When amorphous NdTaO4 on GaN is calculated with dielectric-dependent PBE0 (remark: a learned potential made the glass; 4f levels left out), the calculated Eg of the dielectric is 5.914 eV. When the Si₂Y₂O₇/4H-SiC insulator-semiconductor interface is calculated with DFT (r2SCAN) (remark: a learned potential made the glass), the insulator density is 3.715 g/cm³ and the electronic dielectric constant of the gate insulator is 2.924.